AgAlGe2O6 (space group C2/c) by r2SCAN => specific heat at constant volume at 298 K 0.480 kJ/(kg K)
NaSmS2 (space group R-3m), p-type carriers by r²SCAN with spin–orbit coupling => S (600 K, doping 1e+18 cm⁻³) 730 μV K⁻¹, S (600 K, doping 1e+19 cm⁻³) 532 μV K⁻¹, S (600 K, doping 1e+20 cm⁻³) 336 μV K⁻¹, S (600 K, doping 1e+21 cm⁻³) 158 μV K⁻¹
Cu2HgSiTe2S2 (space group C2) by r2SCAN => frequency ω of the strongest infrared-active mode 409 cm⁻¹, intensity of the strongest infrared line 617 km/mol, sum of infrared (IR) band intensities 2209 km/mol, highest polar longitudinal optical phonon frequency 483 cm⁻¹
LiScO2 (space group I4_1/amd) by r2SCAN => mean atomic volume 10.1 A^3/atom